Computed values

| formula | symmetry | system | theory | E_vac − EF [eV] |
|---|---|---|---|---|
| Co₄Fe | No. 87 | (100) face, 9.4 Å film | r2SCAN+rVV10 | 4.47 |
| Zn₃Pd | No. 139 | (100) face, 7.5 Å film | optB88-vdW | 4.41 |
| Ag₂Sr₂Ge | - | thin (010)-oriented layer, about 12 Å thick (on the ordered crystal's own axes) | PBEsol | 3.01 |
| Rh₃MgCa₂ | - | thin (10-10)-oriented layer, about 10 Å thick (on the ordered crystal's own axes), with La for the outermost Ca | vdW-DF3-opt1 | 3.07 |